Relaxed structures from a DFT study of these cases:
- a 2-atom Nb cluster on hydroxylated monoclinic HfO2(-111), with 2.3 terminal OH and 2.3 bridging OH per nm²
- a single Nb adatom on hydroxylated monoclinic HfO2(-111), with 2.3 terminal OH and 2.3 bridging OH per nm²
- a 3-atom Nb cluster on hydroxylated monoclinic HfO2(-111), with 2.3 terminal OH and 2.3 bridging OH per nm²
- a 4-atom Nb cluster on hydroxylated monoclinic HfO2(-111), with 2.3 terminal OH and 2.3 bridging OH per nm²
- a 5-atom Nb cluster on hydroxylated monoclinic HfO2(-111), with 2.3 terminal OH and 2.3 bridging OH per nm²
- a 6-atom Nb cluster on hydroxylated monoclinic HfO2(-111), with 2.3 terminal OH and 2.3 bridging OH per nm²

They can include metastable forms and reference structures, such as a clean host or a free molecule. Learned potentials proposed many of the starting structures, and made any amorphous part.

A slab (H12Hf36Nb4O78), relaxed in r2SCAN+rVV10 with the first 45 atoms held:
130
Lattice="11.8704 0 0 -4.9449 11.0328 0 0 0 29.8" pbc="T T F"
H 5.752 0.768 2.002
H 0.146 4.445 2.002
H 6.412 8.123 2.002
O 6.536 0.736 2.554
O 0.931 4.414 2.554
O 7.197 8.091 2.554
H 7.313 2.318 2.788
H 1.708 5.995 2.788
H -3.897 9.673 2.788
O 7.826 3.063 3.194
O 2.221 6.74 3.194
O -3.384 10.418 3.194
O 10.59 0.437 3.717
O 4.985 4.115 3.717
O -0.62 7.792 3.717
O 4.18 0.523 3.891
O -1.425 4.201 3.891
O 4.84 7.878 3.891
O 1.743 1.993 4.308
Hf 9.5 2.306 4.263
O 8.008 5.67 4.308
Hf 3.895 5.984 4.263
O 2.403 9.348 4.308
Hf -1.71 9.662 4.263
Hf 6.26 0.164 4.484
O 8.253 0.694 4.527
Hf 3.756 2.563 4.467
Hf 0.655 3.842 4.484
O 2.648 4.372 4.527
Hf -1.849 6.241 4.467
Hf 6.92 7.519 4.484
O -2.957 8.05 4.527
Hf 4.416 9.918 4.467
Hf 0.508 0.409 4.787
Hf 6.773 4.087 4.787
Hf 1.168 7.764 4.787
O 5.818 2.115 5.187
O 0.212 5.793 5.187
O 6.478 9.47 5.187
O -0.556 2.245 5.378
O 5.71 5.923 5.378
O 0.105 9.6 5.378
O 8.502 3.201 5.728
O 2.897 6.879 5.728
O -2.708 10.556 5.728
O 3.711 2.78 6.43
O -1.894 6.46 6.431
O 4.352 10.132 6.43
O 6.626 0.158 6.802
O 1.011 3.834 6.801
O 7.276 7.513 6.787
O 0.202 0.308 6.95
O 0.862 7.653 6.936
O 6.469 3.972 6.952
Hf 5.5 1.974 7.287
Hf -0.108 5.66 7.295
Hf 6.136 9.344 7.305
Hf 0.393 9.642 7.539
O 4.224 0.41 7.567
Hf -0.278 2.291 7.599
O -1.384 4.097 7.581
Hf 6 5.966 7.555
O 4.875 7.756 7.567
O 9.624 1.686 7.719
Hf 8.523 3.507 7.749
O 4.03 5.346 7.717
Hf 2.915 7.173 7.75
O -1.575 9.039 7.689
Hf -2.696 10.858 7.736
Hf 8.387 0.1 8.02
Hf 2.757 3.789 7.976
Hf -2.845 7.481 7.966
O 1.777 1.801 8.335
O 8.047 5.494 8.316
O 2.404 9.138 8.348
O 7.234 1.962 8.543
O 1.634 5.641 8.524
O -3.967 9.316 8.501
O 5.165 10.281 8.847
O 4.507 2.896 8.858
O -1.06 6.663 8.851
O -0.249 2.611 9.626
O 6.016 6.291 9.577
O 0.389 9.971 9.589
O 8.845 3.592 9.913
O 3.237 7.236 9.931
O -2.368 10.882 9.893
O 2.433 3.677 10.075
O -3.17 7.361 10.072
O 3.046 10.995 10.114
Hf 7.76 5.385 10.446
Hf 1.479 1.69 10.455
Hf 2.122 9.047 10.478
Hf 7.577 2.009 10.718
O 6.443 3.835 10.707
Hf -3.614 9.311 10.732
Hf 4.477 3.229 10.801
O 0.005 5.095 10.833
Hf 1.999 5.622 10.779
Hf -1.105 6.9 10.811
O 6.285 8.717 10.779
O 0.257 0.112 10.869
Hf 5.166 10.562 10.91
O 5.653 1.427 11.019
O 0.906 7.458 10.955
Hf 5.028 7.148 11.101
Hf -0.602 10.839 11.074
O 9.658 1.578 11.203
Hf -1.286 3.538 11.193
O 4.064 5.241 11.398
O -1.574 8.938 11.422
O 3.26 1.649 11.545
O -2.352 5.405 11.579
O 3.861 8.968 11.666
O 0.58 2.72 12.145
O 6.714 6.272 12.116
O 1.035 9.967 12.126
H 1.108 3.56 12.445
O 7.803 2.708 12.691
O 1.752 4.927 12.711
H 7.186 6.904 12.677
H 1.616 10.458 12.741
O -3.856 9.139 12.822
H 7.448 3.529 13.043
H 2.558 4.882 13.233
H -2.982 9.095 13.23
Nb 9.4 1.32 13.315
Nb 4.27 9.744 13.643
Nb 6.476 10.441 13.845
Nb -0.327 2.016 13.983

A slab (H12Hf36Nb4O78), relaxed in r2SCAN+rVV10 with the first 45 atoms held:
130
Lattice="11.8704 0 0 -4.9449 11.0328 0 0 0 29.8" pbc="T T F"
H 5.752 0.768 2.002
H 0.146 4.445 2.002
H 6.412 8.123 2.002
O 6.536 0.736 2.554
O 0.931 4.414 2.554
O 7.197 8.091 2.554
H 7.313 2.318 2.788
H 1.708 5.995 2.788
H -3.897 9.673 2.788
O 7.826 3.063 3.194
O 2.221 6.74 3.194
O -3.384 10.418 3.194
O 10.59 0.437 3.717
O 4.985 4.115 3.717
O -0.62 7.792 3.717
O 4.18 0.523 3.891
O -1.425 4.201 3.891
O 4.84 7.878 3.891
O 1.743 1.993 4.308
Hf 9.5 2.306 4.263
O 8.008 5.67 4.308
Hf 3.895 5.984 4.263
O 2.403 9.348 4.308
Hf -1.71 9.662 4.263
Hf 6.26 0.164 4.484
O 8.253 0.694 4.527
Hf 3.756 2.563 4.467
Hf 0.655 3.842 4.484
O 2.648 4.372 4.527
Hf -1.849 6.241 4.467
Hf 6.92 7.519 4.484
O -2.957 8.05 4.527
Hf 4.416 9.918 4.467
Hf 0.508 0.409 4.787
Hf 6.773 4.087 4.787
Hf 1.168 7.764 4.787
O 5.818 2.115 5.187
O 0.212 5.793 5.187
O 6.478 9.47 5.187
O -0.556 2.245 5.378
O 5.71 5.923 5.378
O 0.105 9.6 5.378
O 8.502 3.201 5.728
O 2.897 6.879 5.728
O -2.708 10.556 5.728
O 3.708 2.786 6.434
O -1.899 6.449 6.438
O 4.359 10.135 6.436
O 6.622 0.155 6.789
O 1.007 3.832 6.806
O 7.277 7.51 6.787
O 0.206 0.302 6.943
O 6.46 3.974 6.942
O 0.869 7.655 6.946
Hf 5.495 1.975 7.295
Hf -0.122 5.654 7.309
Hf 6.152 9.339 7.29
Hf 5.995 5.963 7.534
Hf 0.397 9.639 7.543
O 4.223 0.41 7.576
Hf -0.278 2.279 7.583
O -1.385 4.085 7.618
O 4.88 7.769 7.595
O 9.613 1.682 7.681
Hf 8.5 3.493 7.748
O 4.018 5.353 7.698
Hf 2.909 7.175 7.747
O -1.569 9.03 7.706
Hf -2.696 10.85 7.744
Hf 8.357 0.13 8.006
Hf 2.75 3.788 7.99
Hf -2.842 7.47 7.995
O 1.794 1.797 8.338
O 8.016 5.483 8.337
O 2.434 9.154 8.353
O 7.221 1.953 8.534
O 1.627 5.634 8.534
O -3.974 9.315 8.5
O 5.207 10.348 8.848
O 4.519 2.941 8.867
O -1.06 6.623 8.887
O -0.273 2.471 9.606
O 5.975 6.237 9.571
O 0.418 9.995 9.568
O 8.795 3.549 9.869
O 3.229 7.213 9.911
O -2.393 10.882 9.906
O 8.04 0.003 10.115
O 2.404 3.673 10.11
O -3.174 7.367 10.067
Hf 1.462 1.661 10.47
Hf 7.687 5.354 10.473
Hf 2.159 9.069 10.488
Hf 4.467 3.208 10.818
Hf 2.011 5.648 10.773
O 6.276 8.724 10.757
Hf -3.603 9.279 10.803
Hf 5.17 10.527 10.812
Hf 7.626 1.999 10.871
O 6.452 3.797 10.919
Hf -1.082 6.967 10.865
O 0.914 7.494 10.876
O 0.27 0.068 11.048
O 5.633 1.432 10.951
O 0.036 5.083 10.984
Hf -0.589 10.85 11.045
Hf -1.382 3.498 11.091
Hf 5.012 7.148 11.054
O 9.706 1.438 11.449
O 4.043 5.239 11.407
O -1.524 8.967 11.413
O -2.406 5.479 11.538
O 3.255 1.644 11.562
O 3.93 9 11.583
O 0.514 2.667 12.137
O 6.687 6.379 12.11
O 1.084 10.019 12.11
H 7.209 7.154 12.473
H 1.647 10.672 12.566
O 8.01 8.604 12.717
O 7.466 1.364 12.934
H 0.215 2.076 12.867
O 1.879 5.595 12.889
H 2.721 5.491 13.342
H -3.065 8.537 13.255
H 6.664 1.637 13.39
Nb 0.113 4.441 13.438
Nb 9.285 2.501 13.469
Nb 9.515 4.965 13.585
Nb -1.011 3.447 15.417

A slab (H12Hf36Nb4O78, net moment 2 μB), relaxed in r2SCAN+rVV10 with the first 45 atoms held:
130
Lattice="11.8704 0 0 -4.9449 11.0328 0 0 0 29.8" pbc="T T F"
H 5.752 0.768 2.002
H 0.146 4.445 2.002
H 6.412 8.123 2.002
O 6.536 0.736 2.554
O 0.931 4.414 2.554
O 7.197 8.091 2.554
H 7.313 2.318 2.788
H 1.708 5.995 2.788
H -3.897 9.673 2.788
O 7.826 3.063 3.194
O 2.221 6.74 3.194
O -3.384 10.418 3.194
O 10.59 0.437 3.717
O 4.985 4.115 3.717
O -0.62 7.792 3.717
O 4.18 0.523 3.891
O -1.425 4.201 3.891
O 4.84 7.878 3.891
O 1.743 1.993 4.308
Hf 9.5 2.306 4.263
O 8.008 5.67 4.308
Hf 3.895 5.984 4.263
O 2.403 9.348 4.308
Hf -1.71 9.662 4.263
Hf 6.26 0.164 4.484
O 8.253 0.694 4.527
Hf 3.756 2.563 4.467
Hf 0.655 3.842 4.484
O 2.648 4.372 4.527
Hf -1.849 6.241 4.467
Hf 6.92 7.519 4.484
O -2.957 8.05 4.527
Hf 4.416 9.918 4.467
Hf 0.508 0.409 4.787
Hf 6.773 4.087 4.787
Hf 1.168 7.764 4.787
O 5.818 2.115 5.187
O 0.212 5.793 5.187
O 6.478 9.47 5.187
O -0.556 2.245 5.378
O 5.71 5.923 5.378
O 0.105 9.6 5.378
O 8.502 3.201 5.728
O 2.897 6.879 5.728
O -2.708 10.556 5.728
O 3.694 2.761 6.436
O -1.908 6.442 6.437
O 4.368 10.131 6.43
O 6.605 0.153 6.795
O 1.01 3.824 6.789
O 7.28 7.513 6.794
O 0.203 0.292 6.941
O 6.472 3.983 6.938
O 0.861 7.649 6.943
Hf 5.478 1.984 7.309
Hf -0.108 5.652 7.293
Hf 6.153 9.333 7.293
Hf -0.272 2.274 7.539
Hf 5.993 5.96 7.541
O 4.228 0.407 7.641
O -1.378 4.087 7.612
O 4.88 7.772 7.59
Hf 0.393 9.626 7.57
O 9.625 1.676 7.679
Hf 8.518 3.498 7.74
O 4.023 5.366 7.688
O -1.597 9.027 7.664
Hf 2.901 7.186 7.756
Hf -2.689 10.844 7.756
Hf 8.351 0.106 7.976
Hf 2.766 3.798 7.995
Hf -2.846 7.472 7.995
O 2.438 9.164 8.334
O 1.753 1.787 8.355
O 8.04 5.474 8.356
O 7.241 1.964 8.498
O 1.628 5.629 8.511
O -3.981 9.312 8.542
O 5.194 10.326 8.849
O 4.538 3.004 8.857
O -1.059 6.663 8.855
O -0.305 2.518 9.584
O 6.011 6.29 9.561
O 0.338 9.765 9.596
O 8.823 3.517 9.912
O 3.19 7.202 9.919
O -2.381 10.872 9.925
O 2.419 3.659 10.08
O -3.162 7.36 10.107
O 3.073 11.029 10.078
Hf 1.431 1.66 10.478
Hf 7.745 5.376 10.489
Hf 2.078 9.037 10.542
O 5.603 1.429 10.715
Hf 7.581 1.96 10.737
O -0.015 5.026 10.757
Hf 1.989 5.59 10.802
Hf -1.097 6.83 10.821
O 6.277 8.77 10.84
Hf -3.615 9.331 10.799
Hf 5.114 10.56 10.802
Hf 4.502 3.27 10.86
O 6.498 3.818 10.871
O 0.199 0.1 10.962
Hf 4.993 7.163 11.024
O 0.899 7.386 11.046
Hf -1.271 3.439 11.062
Hf -0.547 10.867 11.11
O 9.621 1.54 11.434
O 4.063 5.282 11.4
O 3.21 1.742 11.559
O -2.349 5.316 11.579
O -1.597 8.823 11.565
O 3.93 9.005 11.573
O 1.16 10.014 12.05
O 0.425 2.683 12.111
O 6.673 6.351 12.098
H 0.942 3.465 12.47
H 7.228 7.026 12.537
O 1.734 4.909 12.716
O 7.375 1.98 12.819
O -3.841 8.722 12.87
H 8.188 1.633 13.206
H 2.528 4.834 13.255
H 7.233 9.054 13.297
Nb -1.904 9.644 13.507
Nb 3.314 1.142 13.577
Nb 0.498 10.36 13.95
Nb 5.65 1.677 14.145
H 4.037 2.002 15.191

A slab (H12Hf36Nb4O78), relaxed in PBEsol with the first 45 atoms held:
130
Lattice="11.8704 0 0 -4.9449 11.0328 0 0 0 29.8" pbc="T T F"
H 5.752 0.768 2.002
H 0.146 4.445 2.002
H 6.412 8.123 2.002
O 6.536 0.736 2.554
O 0.931 4.414 2.554
O 7.197 8.091 2.554
H 7.313 2.318 2.788
H 1.708 5.995 2.788
H -3.897 9.673 2.788
O 7.826 3.063 3.194
O 2.221 6.74 3.194
O -3.384 10.418 3.194
O 10.59 0.437 3.717
O 4.985 4.115 3.717
O -0.62 7.792 3.717
O 4.18 0.523 3.891
O -1.425 4.201 3.891
O 4.84 7.878 3.891
O 1.743 1.993 4.308
Hf 9.5 2.306 4.263
O 8.008 5.67 4.308
Hf 3.895 5.984 4.263
O 2.403 9.348 4.308
Hf -1.71 9.662 4.263
Hf 6.26 0.164 4.484
O 8.253 0.694 4.527
Hf 3.756 2.563 4.467
Hf 0.655 3.842 4.484
O 2.648 4.372 4.527
Hf -1.849 6.241 4.467
Hf 6.92 7.519 4.484
O -2.957 8.05 4.527
Hf 4.416 9.918 4.467
Hf 0.508 0.409 4.787
Hf 6.773 4.087 4.787
Hf 1.168 7.764 4.787
O 5.818 2.115 5.187
O 0.212 5.793 5.187
O 6.478 9.47 5.187
O -0.556 2.245 5.378
O 5.71 5.923 5.378
O 0.105 9.6 5.378
O 8.502 3.201 5.728
O 2.897 6.879 5.728
O -2.708 10.556 5.728
O 3.714 2.78 6.429
O -1.891 6.467 6.432
O 4.35 10.134 6.426
O 6.625 0.161 6.801
O 1.013 3.851 6.801
O 7.275 7.509 6.79
O 0.204 0.307 6.946
O 6.472 3.973 6.947
O 0.866 7.65 6.936
Hf 5.505 1.967 7.28
Hf -0.118 5.659 7.287
Hf 6.137 9.343 7.297
Hf 0.394 9.646 7.54
O 4.221 0.41 7.566
Hf -0.27 2.296 7.593
O -1.391 4.099 7.562
Hf 6 5.964 7.553
O 4.873 7.754 7.557
O 9.631 1.692 7.728
O 4.02 5.35 7.719
Hf 2.917 7.181 7.74
O -1.572 9.04 7.699
Hf -2.704 10.864 7.749
Hf 8.519 3.505 7.754
Hf 8.39 0.107 8.023
Hf 2.758 3.778 7.976
Hf -2.846 7.485 7.973
O 1.774 1.81 8.332
O 8.039 5.495 8.322
O 2.396 9.142 8.345
O 7.233 1.963 8.542
O 1.629 5.646 8.548
O -3.966 9.309 8.496
O 4.517 2.906 8.848
O 5.157 10.272 8.83
O -1.06 6.646 8.861
O -0.239 2.669 9.603
O 5.994 6.266 9.58
O 0.382 9.966 9.591
O 8.829 3.594 9.922
O 3.238 7.246 9.92
O -2.364 10.88 9.904
O 2.443 3.687 10.074
O -3.174 7.36 10.072
O 3.043 10.992 10.108
Hf 1.441 1.71 10.498
Hf 7.761 5.384 10.451
Hf 2.119 9.062 10.478
Hf 7.579 2.011 10.731
Hf 2.005 5.647 10.695
Hf -3.618 9.314 10.728
O 0.243 0.094 10.782
Hf 4.476 3.216 10.789
O 6.44 3.844 10.768
Hf -1.113 6.904 10.819
O 6.272 8.706 10.762
O 0.036 5.118 10.917
Hf 5.162 10.55 10.898
O 5.643 1.426 10.985
O 0.913 7.458 10.959
Hf 5.03 7.147 11.099
Hf -0.608 10.842 11.075
O 9.658 1.58 11.169
Hf -1.253 3.522 11.202
O 4.008 5.252 11.443
O -1.583 8.934 11.434
O 3.266 1.663 11.545
O -2.345 5.403 11.574
O 3.854 8.964 11.687
O 0.501 2.628 12.117
O 6.717 6.309 12.118
O 1.032 9.973 12.119
H 7.197 7.017 12.606
O 7.752 2.65 12.736
H 1.284 3.97 12.677
H 1.649 10.436 12.748
O 1.787 4.857 12.776
O -3.897 9.058 12.804
H 7.482 3.535 13.032
H 2.682 4.674 13.123
H -3.01 9.031 13.212
Nb 9.379 1.301 13.257
Nb 4.259 9.757 13.632
Nb 6.441 10.453 13.746
Nb -0.309 1.967 13.879

A slab (H12Hf36Nb4O78), relaxed in rev-vdW-DF2 with the first 45 atoms held:
130
Lattice="11.8704 0 0 -4.9449 11.0328 0 0 0 29.8" pbc="T T F"
H 5.752 0.768 2.002
H 0.146 4.445 2.002
H 6.412 8.123 2.002
O 6.536 0.736 2.554
O 0.931 4.414 2.554
O 7.197 8.091 2.554
H 7.313 2.318 2.788
H 1.708 5.995 2.788
H -3.897 9.673 2.788
O 7.826 3.063 3.194
O 2.221 6.74 3.194
O -3.384 10.418 3.194
O 10.59 0.437 3.717
O 4.985 4.115 3.717
O -0.62 7.792 3.717
O 4.18 0.523 3.891
O -1.425 4.201 3.891
O 4.84 7.878 3.891
O 1.743 1.993 4.308
Hf 9.5 2.306 4.263
O 8.008 5.67 4.308
Hf 3.895 5.984 4.263
O 2.403 9.348 4.308
Hf -1.71 9.662 4.263
Hf 6.26 0.164 4.484
O 8.253 0.694 4.527
Hf 3.756 2.563 4.467
Hf 0.655 3.842 4.484
O 2.648 4.372 4.527
Hf -1.849 6.241 4.467
Hf 6.92 7.519 4.484
O -2.957 8.05 4.527
Hf 4.416 9.918 4.467
Hf 0.508 0.409 4.787
Hf 6.773 4.087 4.787
Hf 1.168 7.764 4.787
O 5.818 2.115 5.187
O 0.212 5.793 5.187
O 6.478 9.47 5.187
O -0.556 2.245 5.378
O 5.71 5.923 5.378
O 0.105 9.6 5.378
O 8.502 3.201 5.728
O 2.897 6.879 5.728
O -2.708 10.556 5.728
O 3.708 2.781 6.445
O -1.898 6.46 6.445
O 4.347 10.133 6.445
O 6.631 0.159 6.821
O 1.014 3.836 6.817
O 7.28 7.513 6.801
O 0.201 0.304 6.967
O 6.469 3.968 6.969
O 0.863 7.65 6.953
Hf 5.499 1.972 7.304
Hf -0.109 5.66 7.311
Hf 6.135 9.345 7.321
O 4.22 0.407 7.588
Hf -0.275 2.291 7.628
O -1.389 4.096 7.604
Hf 6.003 5.965 7.576
O 4.87 7.754 7.586
Hf 0.396 9.642 7.566
O 9.623 1.681 7.741
O 4.03 5.342 7.736
O -1.575 9.033 7.706
Hf 8.517 3.499 7.768
Hf 2.909 7.166 7.768
Hf -2.704 10.85 7.757
Hf 2.755 3.783 8.009
Hf -2.847 7.475 8.001
Hf 8.387 0.09 8.058
O 8.044 5.489 8.349
O 1.776 1.798 8.365
O 2.401 9.133 8.384
O -3.973 9.306 8.541
O 7.229 1.954 8.585
O 1.628 5.636 8.564
O 4.51 2.889 8.895
O -1.057 6.654 8.892
O 5.17 10.27 8.886
O 6.006 6.284 9.613
O 0.38 9.957 9.633
O -0.254 2.613 9.665
O -2.36 10.874 9.93
O 8.847 3.589 9.952
O 3.238 7.232 9.973
O 2.431 3.67 10.12
O -3.174 7.354 10.12
O 3.047 10.981 10.168
Hf 1.474 1.682 10.498
Hf 7.758 5.379 10.493
Hf 2.119 9.039 10.532
Hf 7.575 2.005 10.772
O 6.438 3.833 10.765
Hf 1.997 5.612 10.839
O 6.278 8.706 10.845
Hf -3.615 9.307 10.794
O 0.252 0.106 10.896
Hf 4.47 3.212 10.851
O 0.004 5.08 10.89
Hf -1.11 6.891 10.865
O 0.903 7.448 11.024
Hf 5.163 10.545 10.969
O 5.647 1.417 11.068
Hf -0.606 10.827 11.139
Hf 5.022 7.128 11.155
O 9.652 1.57 11.259
Hf -1.293 3.529 11.257
O 4.06 5.23 11.472
O -1.581 8.927 11.492
O 3.251 1.637 11.615
O -2.359 5.396 11.65
O 3.851 8.952 11.762
O 0.567 2.685 12.22
O 6.714 6.267 12.185
O 1.034 9.956 12.195
H 1.108 3.539 12.532
H 7.201 6.931 12.719
O 7.778 2.699 12.767
O 1.747 4.886 12.778
H 1.626 10.43 12.832
O -3.874 9.118 12.892
H 7.433 3.539 13.108
H 2.562 4.836 13.305
H -2.998 9.073 13.317
Nb 9.372 1.296 13.372
Nb 4.251 9.726 13.732
Nb 6.439 10.454 13.91
Nb -0.347 1.97 14.05

A slab (H12Hf36Nb4O78), relaxed in PBEsol with the first 45 atoms held:
130
Lattice="11.8704 0 0 -4.9449 11.0328 0 0 0 29.8" pbc="T T F"
H 5.752 0.768 2.002
H 0.146 4.445 2.002
H 6.412 8.123 2.002
O 6.536 0.736 2.554
O 0.931 4.414 2.554
O 7.197 8.091 2.554
H 7.313 2.318 2.788
H 1.708 5.995 2.788
H -3.897 9.673 2.788
O 7.826 3.063 3.194
O 2.221 6.74 3.194
O -3.384 10.418 3.194
O 10.59 0.437 3.717
O 4.985 4.115 3.717
O -0.62 7.792 3.717
O 4.18 0.523 3.891
O -1.425 4.201 3.891
O 4.84 7.878 3.891
O 1.743 1.993 4.308
Hf 9.5 2.306 4.263
O 8.008 5.67 4.308
Hf 3.895 5.984 4.263
O 2.403 9.348 4.308
Hf -1.71 9.662 4.263
Hf 6.26 0.164 4.484
O 8.253 0.694 4.527
Hf 3.756 2.563 4.467
Hf 0.655 3.842 4.484
O 2.648 4.372 4.527
Hf -1.849 6.241 4.467
Hf 6.92 7.519 4.484
O -2.957 8.05 4.527
Hf 4.416 9.918 4.467
Hf 0.508 0.409 4.787
Hf 6.773 4.087 4.787
Hf 1.168 7.764 4.787
O 5.818 2.115 5.187
O 0.212 5.793 5.187
O 6.478 9.47 5.187
O -0.556 2.245 5.378
O 5.71 5.923 5.378
O 0.105 9.6 5.378
O 8.502 3.201 5.728
O 2.897 6.879 5.728
O -2.708 10.556 5.728
O 3.71 2.792 6.434
O -1.9 6.449 6.436
O 4.36 10.139 6.435
O 6.622 0.159 6.791
O 1.008 3.834 6.805
O 7.275 7.512 6.786
O 0.21 0.302 6.942
O 6.463 3.976 6.938
O 0.873 7.656 6.942
Hf 5.492 1.974 7.289
Hf -0.119 5.649 7.298
Hf 6.149 9.336 7.285
Hf 5.998 5.965 7.537
Hf 0.4 9.643 7.541
O 4.22 0.41 7.571
Hf -0.274 2.282 7.582
O -1.386 4.086 7.614
O 4.878 7.768 7.593
O 9.614 1.687 7.688
Hf 8.494 3.497 7.748
O 4.02 5.356 7.703
Hf 2.904 7.171 7.749
O -1.569 9.034 7.708
Hf -2.7 10.85 7.745
Hf 8.359 0.137 8.009
Hf 2.749 3.793 7.997
Hf -2.844 7.474 7.99
O 1.796 1.799 8.339
O 8.01 5.487 8.342
O 2.43 9.155 8.356
O 7.222 1.957 8.535
O 1.626 5.634 8.531
O -3.975 9.312 8.502
O 5.204 10.345 8.843
O 4.522 2.946 8.862
O -1.058 6.628 8.871
O -0.277 2.467 9.6
O 5.972 6.237 9.576
O 0.414 9.996 9.565
O 8.788 3.562 9.871
O 3.22 7.211 9.917
O -2.394 10.877 9.906
O 8.041 0.009 10.114
O 2.407 3.68 10.111
O -3.165 7.364 10.062
Hf 1.455 1.657 10.473
Hf 7.685 5.36 10.491
Hf 2.159 9.07 10.487
Hf 4.463 3.208 10.812
Hf 2.011 5.653 10.786
Hf -1.083 6.968 10.836
O 6.277 8.728 10.765
Hf -3.602 9.281 10.791
Hf 5.168 10.526 10.806
O 5.634 1.437 10.945
Hf 7.627 2.005 10.863
O 6.45 3.799 10.939
O 0.911 7.502 10.896
O 0.268 0.061 11.043
O 0.033 5.102 10.975
Hf -0.587 10.851 11.043
Hf -1.379 3.511 11.072
Hf 5.015 7.147 11.06
O 4.036 5.243 11.425
O -1.527 8.966 11.422
O 9.699 1.44 11.455
O 3.262 1.644 11.549
O -2.399 5.492 11.571
O 3.933 9.002 11.574
O 0.524 2.658 12.121
O 6.689 6.398 12.107
O 1.094 10.042 12.105
H 7.234 7.206 12.457
H 1.657 10.735 12.535
O 8.006 8.55 12.697
O 7.427 1.399 12.936
H 0.072 2.131 12.872
O 1.851 5.548 12.904
H -3.041 8.452 13.206
H 2.713 5.45 13.343
H 6.596 1.665 13.363
Nb 9.259 2.537 13.416
Nb 0.083 4.386 13.404
Nb 9.507 4.942 13.602
Nb -0.967 3.118 15.212

A slab (H12Hf36Nb4O78), relaxed in rev-vdW-DF2 with the first 45 atoms held:
130
Lattice="11.8704 0 0 -4.9449 11.0328 0 0 0 29.8" pbc="T T F"
H 5.752 0.768 2.002
H 0.146 4.445 2.002
H 6.412 8.123 2.002
O 6.536 0.736 2.554
O 0.931 4.414 2.554
O 7.197 8.091 2.554
H 7.313 2.318 2.788
H 1.708 5.995 2.788
H -3.897 9.673 2.788
O 7.826 3.063 3.194
O 2.221 6.74 3.194
O -3.384 10.418 3.194
O 10.59 0.437 3.717
O 4.985 4.115 3.717
O -0.62 7.792 3.717
O 4.18 0.523 3.891
O -1.425 4.201 3.891
O 4.84 7.878 3.891
O 1.743 1.993 4.308
Hf 9.5 2.306 4.263
O 8.008 5.67 4.308
Hf 3.895 5.984 4.263
O 2.403 9.348 4.308
Hf -1.71 9.662 4.263
Hf 6.26 0.164 4.484
O 8.253 0.694 4.527
Hf 3.756 2.563 4.467
Hf 0.655 3.842 4.484
O 2.648 4.372 4.527
Hf -1.849 6.241 4.467
Hf 6.92 7.519 4.484
O -2.957 8.05 4.527
Hf 4.416 9.918 4.467
Hf 0.508 0.409 4.787
Hf 6.773 4.087 4.787
Hf 1.168 7.764 4.787
O 5.818 2.115 5.187
O 0.212 5.793 5.187
O 6.478 9.47 5.187
O -0.556 2.245 5.378
O 5.71 5.923 5.378
O 0.105 9.6 5.378
O 8.502 3.201 5.728
O 2.897 6.879 5.728
O -2.708 10.556 5.728
O 3.704 2.785 6.449
O -1.907 6.444 6.451
O 4.353 10.13 6.451
O 6.625 0.157 6.808
O 1.011 3.831 6.82
O 7.278 7.507 6.801
O 0.206 0.298 6.96
O 6.461 3.971 6.959
O 0.869 7.651 6.961
Hf 5.494 1.977 7.312
Hf -0.119 5.649 7.318
Hf 6.15 9.338 7.306
O 4.22 0.409 7.606
Hf -0.276 2.276 7.616
O -1.386 4.083 7.643
Hf 5.998 5.959 7.565
O 4.878 7.765 7.629
Hf 0.399 9.638 7.567
O 9.611 1.676 7.698
O 4.017 5.348 7.713
O -1.572 9.025 7.718
Hf 8.497 3.49 7.77
Hf 2.902 7.164 7.768
Hf -2.703 10.841 7.762
Hf 8.358 0.123 8.039
Hf 2.747 3.783 8.025
Hf -2.849 7.465 8.02
O 1.795 1.794 8.37
O 8.016 5.48 8.376
O 2.433 9.148 8.387
O -3.98 9.306 8.535
O 7.22 1.952 8.573
O 1.621 5.627 8.57
O 4.527 2.946 8.904
O -1.056 6.627 8.908
O 5.21 10.341 8.885
O -0.292 2.445 9.649
O 5.966 6.209 9.621
O 0.404 9.968 9.608
O 8.8 3.552 9.922
O -2.393 10.868 9.944
O 3.221 7.199 9.954
O -3.175 7.351 10.111
O 2.4 3.662 10.159
O 3.092 11.025 10.16
Hf 1.458 1.649 10.514
Hf 7.696 5.347 10.541
Hf 2.158 9.054 10.535
Hf 1.999 5.634 10.849
O 6.274 8.705 10.802
Hf 7.627 1.988 10.921
Hf 4.465 3.194 10.868
Hf -1.089 6.95 10.884
Hf -3.606 9.27 10.864
Hf 5.166 10.512 10.864
O 5.633 1.413 10.966
O 6.456 3.789 11.017
O 0.02 5.085 11.02
O 0.908 7.487 10.956
O 0.266 0.055 11.11
Hf 5.005 7.128 11.117
Hf -0.593 10.834 11.102
Hf -1.382 3.486 11.175
O 9.69 1.413 11.544
O 4.031 5.226 11.488
O -1.532 8.947 11.488
O 3.26 1.627 11.628
O -2.412 5.495 11.67
O 3.925 8.985 11.653
O 0.539 2.635 12.198
O 6.677 6.37 12.188
O 1.087 10.012 12.178
H 7.203 7.155 12.559
H 1.649 10.675 12.642
O 7.99 8.608 12.795
H 0.162 2.032 12.902
O 7.388 1.433 13.013
O 1.84 5.536 12.98
H -3.08 8.554 13.343
H 6.548 1.68 13.438
H 2.698 5.465 13.432
Nb 9.237 2.533 13.523
Nb 0.062 4.359 13.543
Nb 9.49 4.96 13.731
Nb -1.002 3.14 15.369
